With rev-vdW-DF2, we obtain for the elementary step CH<sub>3</sub>CH* → CH<sub>3</sub>* + CH* on Ni-terminated δ-phase Ni<sub>2</sub>Si(100) (b < a < c setting) (remark: not checked against measurements) a reaction energy (each species adsorbed separately) of 0.30 eV.
With optB88-vdW//r²SCAN+rVV10, we obtain for tetrakis(tert-butoxo)hafnium adsorbed on a full inhibitor layer of trimethoxy(propyl)silane (bound by Si(nPr)(OMe)3 → SiC6H15O3* + ½ H2; 1.9 per nm²) on bare Ru(0001) (1.57 nm² cell) (remark: not checked against measurements) a molecular adsorption energy (negative if bound) of -1.33 eV.
Calculations on a Zn atom (neighbours O at 1.94, 1.97, 1.97 and 2.10 Å; nearest metal In at 3.05 Å; 2.45 Å from the defect) at interstitial H (charge +1; as a hydroxyl; nearest metals Zn at 2.3 Å, Zn at 2.5 Å, In at 2.5 Å, In at 2.7 Å and In at 2.9 Å) in amorphous In-Ga-Zn oxide (In:Ga:Zn = 5:1:6) with LAK on r²SCAN geometries (remark: such values missed their lab check; a learned potential made the glass) yield a quadrupole coupling C_Q of ⁶⁷Zn of 24.1 MHz and a field-gradient asymmetry η of 0.62.
Calculations on the gas-phase dissociative electron attachment e⁻ + CrO2H2 → Cr(O)H2 + O⁻ with B2GP-PLYP-D3(BJ)//ωB97X-D3(BJ) (remark: not checked against measurements; the double hybrid and the other functionals disagree; spin-contaminated) yield a thermochemical threshold energy at 0 K of 4.80 eV.
With LDA + Landauer transport, we obtain for the Mn-substituted (112)[1-10] STGB (Mo site) of C11b MoSi<sub>2</sub> (GB solute coverage = 2.44 atoms nm⁻²) (remark: the same calculation in r2SCAN missed its lab check on pure metals' clean boundaries; what a magnetic solute adds depends strongly on the functional; the functionals differ on the solute's moment; may not be converged; sensitive to the cell, as the crystal has few channels; its magnetic state is unsure) a specific resistance added to the clean boundary's of 6.6 fΩ m², a specific resistance of 20.3 fΩ m², a mean electron reflection probability of 74.7 % and a Landauer conductance per area of 0.03676 ×10¹⁵ S/m².
With PBEsol (partly with r²SCAN force constants) + T-matrix and Boltzmann transport, we obtain for I on As's site in zinc-blende GaAs (space group F-43m) (charge +2, no free-carrier scattering, 1e20 defects/cm³) (remark: the same calculation in r2SCAN missed its lab check on dopants that give free carriers; the defect's scattering is probably a little low) a lattice thermal conductivity at 200 K of 28.0 W/(m K), a lattice thermal conductivity at 400 K of 15.9 W/(m K) and a lattice thermal conductivity at 600 K of 11.1 W/(m K).
With r²SCAN-D4//ωB97X-D3(BJ), we obtain for gaseous SiBrI (name: bromoiodosilylene) an adiabatic ionization energy of 8.71 eV.
Calculations on the gas-phase dissociative electron attachment e⁻ + LiI → Li⁻ + I with ωB97M-V//ωB97X-D3(BJ) (remark: not checked against measurements) yield a thermochemical threshold energy at 0 K of 3.02 eV.
With r²SCAN, we obtain for an extra Cu atom in porous OSG (SiCOH) with CH3:Si = 2:3 (average of the lowest-energy sites of the cells) (remark: not checked against measurements; the glass is a bond-switching model; inside a band) a transition level above valence band (+2/+1) of -0.27 eV.
Calculations on Re at an interstitial site in Si (silicon) (charge 0, spin 1/2, about D2 symmetry, nucleus: Si with 4 Si at 2.36 Å, 6.08 Å from the atom with the most spin, mean of 8 alike) with DD-PBE0 on HSE06 geometries (remark: sensitive to the k-mesh; the isotropic part lacks core polarization) yield an isotropic ²⁹Si hyperfine coupling a of -7.80 MHz and an axial ²⁹Si hyperfine coupling b (A∥ = a + 2b) of -0.48 MHz.
With r²SCAN+rVV10//rev-vdW-DF2, we obtain for the reaction H<sub>2</sub>* + O* → OH* + H* on Mo(110) precovered with 8.0 O per nm² (supercell area of 1.12 nm²) (remark: not checked against measurements) a reaction energy (each species adsorbed separately) of -0.34 eV.
With LAK on r²SCAN geometries, we obtain for an O atom (bonded to 3 Ga at 1.86 to 1.91 Å) in amorphous Ga2O3 (defect-free, quenched sample 3) (remark: such values missed their lab check; a learned potential made the glass) a quadrupole coupling C_Q of ¹⁷O of 6.10 MHz.
Calculations on an In atom (neighbours O at 2.02, 2.08, 2.13, 2.14 and 2.28 Å; nearest metal Zn at 3.03 Å; 2.6 Å from the defect) at an O vacancy (charge +2; the missing O was bonded to 4 In; nearest metals In at 2.3 Å, In at 2.5 Å, In at 2.6 Å, In at 2.7 Å and Zn at 3.2 Å) in amorphous InZnO_x (In/Zn = 5/1) with r²SCAN ΔSCF (remark: not checked against measurements; a learned potential made the glass; without the cell's charged background, about 0.2 eV higher per unit of positive charge) yield a core-level In 3d binding-energy shift (relative to its element's mean in the defect-free film) of -0.08 eV.
Calculations on gaseous Htriaz⁻ (doublet, anion of: 1,3-diisopropyltriazene) with ωB97X-D3(BJ) (remark: more diffuse functions might bind the anion more; the ion is at best metastable) yield a Hirshfeld charge on the NH group of -0.12 e, a lowest Hirshfeld spin population on one CH3 group of 0.01, a highest Hirshfeld spin population on one CH3 group of 0.03, a lowest Hirshfeld spin population on one CH group of 0.02, a highest Hirshfeld spin population on one CH group of 0.05 and a lowest Hirshfeld spin population on one N atom that bears no H of 0.37.
With r²SCAN-D4//ωB97X-D3(BJ), we obtain for the gas-phase dissociative electron attachment e⁻ + AlH(tBu) → AlH + tBu⁻ (remark: not checked against measurements) a thermochemical threshold energy at 0 K of 1.70 eV.
Calculations on outward diffusion of O at the Si-terminated tetragonal WSi2(112) surface (the most weakly bound atom of an adsorbed layer of 9.7 O atoms/nm² (8 per cell), with the others left on the surface, from its most stable site up to 2.15 Å deep to that on the surface) with BEEF-vdW + harmonic transition-state theory on rescaled rev-vdW-DF2 geometries and vibrations (remark: not checked against measurements; the layer reconstructs the surface, and other reconstructions may be lower; metastable, as a structure with another adatom moved lies lower) yield a log10 of the rate constant in s⁻¹ (200 °C) of 11.4, a log10 of the rate constant in s⁻¹ (300 °C) of 11.7 and a log10 of the rate constant in s⁻¹ (400 °C) of 11.9.